Ti5Al11 (P4mm), uniaxial strain ∥ [110]: +3.6%, transverse dimensions constant | BEEF-vdW | density of states N(E) averaged over approximately EF ± 0.4 eV 0.506 states/eV per atom | energy relative to the unstrained structure 12.75 meV/atom | uniaxial stress (tension positive) 7.072 GPa